First-principles data

NaAgMn2Br6 in R3, rhombohedral by hybrid DFT (HSE06) => highest Mn on-site moment magnitude within atom-centered spheres 4.55 μB
Tl3Mn2HfTe6 in C2/m, monoclinic by r2SCAN+rVV10 => Fermi-level DOS including spin-orbit effects 0.30 per eV per atom